Simulation summary

| compound | symmetry | case | method | remark | result |
|---|---|---|---|---|---|
| tetragonal Fe₂BaPSb | I4mm | using the BaFe₂PAs cell parameters | PBEsol | - | density of states within about 0.2 eV of the Fermi level 0.640 states/eV per atom |
| monoclinic PdPtSi₂ | P2₁/m | - | SCAN | - | density of states within about 0.2 eV of the Fermi level 0.234 states/eV per atom |
| LiScFe2O4 | P4/mmm | at 8 GPa | PBE | - | density of states within about 0.2 eV of the Fermi level 0.443 states/eV per atom; spin polarisation near the Fermi level -58.46 %; largest spin moment on one atom 2.423 μB |
| tetragonal AgCoGdB₂ | I4̄m2 | at p = 8 GPa | PBEsol | - | density of states within about 0.2 eV of the Fermi level 0.735 states/eV per atom; spin polarisation near the Fermi level -8.88 %; largest spin moment on one atom 6.811 μB |
| orthorhombic Ta₂HfV₂C₅ | Immm | - | SCAN | doubtful: the k-mesh, or the interpolation on it, may be too coarse | density of states within about 0.2 eV of the Fermi level 0.360 states/eV per atom |
| cubic Ta₃Si | Pm3̄n | using the Mo₃Si cell parameters | r2SCAN | - | density of states within about 0.2 eV of the Fermi level 0.890 states/eV per atom |
| rutile RuO₂ | - | +1.2% (001) biaxial strain | PBE | - | density of states within about 0.2 eV of the Fermi level 0.617 states/eV per atom |
| MnP-type PtGe | Pnma | - | PBE | - | density of states within about 0.2 eV of the Fermi level 0.247 states/eV per atom |
| tetragonal Mn₃Cd₂O₅ | I4/mmm | - | PBEsol | - | density of states within about 0.2 eV of the Fermi level 0.194 states/eV per atom; spin polarisation near the Fermi level 64.91 %; largest spin moment on one atom 4.476 μB |
| trigonal AlGaNAs | P3m1 | uniaxially strained by +1.2% along [112̄0] | PBEsol | - | density of states within about 0.2 eV of the Fermi level 0.097 states/eV per atom; energy relative to the unstrained cell 0.736 meV/atom; uniaxial stress, positive in tension 1.394 GPa |
| NiPtTe2 | P-3m1 | - | RPBE | - | density of states within about 0.2 eV of the Fermi level 0.650 states/eV per atom; mean Fermi velocity 5.061 10⁵ m/s |
| rhombohedral Cu₆Pt | R3̄m | -2% (0001) biaxial strain | optB88-vdW | - | density of states within about 0.2 eV of the Fermi level 0.310 states/eV per atom |
| WTaS₂Se₂ | - | nanosheet | PBE | - | density of states within about 0.2 eV of the Fermi level 0.424 states/eV per atom |
| trigonal Ge₄SnC₃ | P3m1 | - | GFN1-xTB (tight binding) | - | density of states within about 0.2 eV of the Fermi level 0.132 states/eV per atom; shear modulus (Hill average) 43.78 GPa; Young's modulus (Hill average) 115.7 GPa; elastic constant C11 161.7 GPa; elastic constant C12 71.04 GPa; elastic constant C13 68.45 GPa |
| cubic InLu₃N | Pm3̄m | using the Pr₃InN cell parameters | TPSS | - | density of states within about 0.2 eV of the Fermi level 0.436 states/eV per atom |
| AuAg2Sb3 | Amm2 | - | r2SCAN | - | density of states within about 0.2 eV of the Fermi level 0.414 states/eV per atom |
| B2 RhAl | Pm-3m | at 7.5 GPa | r2SCAN | - | density of states within about 0.2 eV of the Fermi level 0.234 states/eV per atom; mean Fermi velocity 6.296 10⁵ m/s |
| rhombohedral AgCoW₄ | R3̄m | - | PBEsol | - | density of states within about 0.2 eV of the Fermi level 1.004 states/eV per atom; spin polarisation near the Fermi level -3.26 %; largest spin moment on one atom 0.269 μB |
| TaAg3 | Pm-3m | -1.5% uniaxial strain along [111] | LDA | - | density of states within about 0.2 eV of the Fermi level 1.887 states/eV per atom |
| rhombohedral GaInSb₂ | R3̄m | - | vdW-DF-cx | - | density of states within about 0.2 eV of the Fermi level 0.605 states/eV per atom; mean Fermi velocity 8.738 10⁵ m/s |
| GeIn₂Te₄ | - | nanosheet, in-plane strain: -0.75%, biaxial | WC | - | density of states within about 0.2 eV of the Fermi level 0.228 states/eV per atom |
| trigonal V₂HfO₆ | P3̄m1 | - | optB86b-vdW | - | density of states within about 0.2 eV of the Fermi level 0.578 states/eV per atom; spin polarisation near the Fermi level 100 %; largest spin moment on one atom 1.121 μB |
| cubic SnMn₂W | Fm3̄m | - | LDA | doubtful | density of states within about 0.2 eV of the Fermi level 0.343 states/eV per atom |
| orthorhombic Co₅RuTaNb | Pmm2 | - | PBEsol | - | density of states within about 0.2 eV of the Fermi level 1.005 states/eV per atom |
| hexagonal NbLiNCl | P6̄m2 | +2.4% (0001) biaxial strain, out-of-plane dimension fixed | optB86b-vdW | - | density of states within about 0.2 eV of the Fermi level 0.556 states/eV per atom |
| zinc-blende HfN | - | -2.4% (001) biaxial strain | PBEsol | - | density of states within about 0.2 eV of the Fermi level 0.315 states/eV per atom; mean Fermi velocity 7.522 10⁵ m/s; energy relative to the unstrained cell 16.65 meV/atom; mean in-plane stress, positive in tension -7.677 GPa |
| trigonal B₂NP | P3̄m1 | - | GFN1-xTB (tight binding) | - | density of states within about 0.2 eV of the Fermi level 0.131 states/eV per atom |
| trigonal MoSi₄C₅ | P3m1 | uniaxially strained by +3% along [0001] | WC | - | density of states within about 0.2 eV of the Fermi level 0.191 states/eV per atom |
| CuAl2-type In2Cu | I4/mcm | - | PBEsol | - | density of states within about 0.2 eV of the Fermi level 0.365 states/eV per atom; Drude plasma energy (mean over directions) 8.976 eV; Drude plasma energy (in the basal plane) 8.921 eV; Drude plasma energy (along c) 9.084 eV; resistivity times mean free path, ρλ (mean over directions) 8.202 10⁻¹⁶ Ω m²; resistivity times mean free path, ρλ (in the basal plane) 8.361 10⁻¹⁶ Ω m² |
| monoclinic Au | C2/m | - | MS2 | - | density of states within about 0.2 eV of the Fermi level 0.284 states/eV per atom; mean Fermi velocity 12.74 10⁵ m/s |
| rhombohedral NbLiSe₃ | R3̄c | - | LAK | doubtful | density of states within about 0.2 eV of the Fermi level 0.103 states/eV per atom |
| orthorhombic LiSbS₂ | Pmmm | at p = 2 GPa | PBE | - | density of states within about 0.2 eV of the Fermi level 0.357 states/eV per atom; mean Fermi velocity 5.201 10⁵ m/s |